With r2SCAN+rVV10, we obtain for the etch step (*Si)Ge(OH)3 + H2O(g) → *SiH + Ge(OH)4(g) (H2O breaking the last Ge-Si back bond) on Si(111), with one H on each top Si atom (1.15 nm² cell) (remark: not checked against measurements) a ΔE$_{ads}$ before reaction (negative if bound) of -0.50 eV, an energy of reaction between the separated reactants and the separated products of 0.21 eV, a ΔE$_{rxn}$ (separated reactants → adsorbed products, before desorption) of -0.03 eV and an energy of the desorbed gaseous product relative to its adsorbed state of 0.25 eV.
With RPBE//rev-vdW-DF2, we obtain for the reaction O2* → 2 O* on Rh(111) precovered with 1.3 acac per nm² (1.57 nm² cell, acac: acetylacetonate) (remark: the clean surface's value is doubtful; the clean surface's cell may differ in width) a change in transition-state energy from the clean surface, with both energies relative to the gas of -0.04 eV.